Ti diffusion along the coincidence interface of Mo(110) with Ti-terminated TiN(111), commensurate 14:13 interface supercell, rotated 0.8°, TiN strained 0.2%/-2.7% | RPBE (remark: the same calculation in r2SCAN missed its lab check; an idealized interface) | energy of substitutional Ti above the most favourable Ti configuration there 0.00 eV | energy of the Ti_Mo–V_Mo pair relative to the most stable Ti state there 2.62 eV